* Ba₂Zn₅Ge [#63]: r²SCAN V/N 23.6 A^3/atom
* Ba₄Mn₃AmO₁₂ [#166]: r²SCAN+U E(VB) − E(VB−1) in the spin channel of the valence-band maximum 0.00 eV
* P2TeO6F2 [P-3]: r²SCAN+rVV10 shifted to the HSE06 gap refractive index perpendicular to the c axis at 589 nm 1.83, real part of the refractive index for E ∥ c at 589 nm 1.76
* La₂AlP₃ [#15]: r²SCAN mean La Bader volume 22.5 Å³, mean Al Bader volume 6.0 Å³, mean P Bader volume 31.8 Å³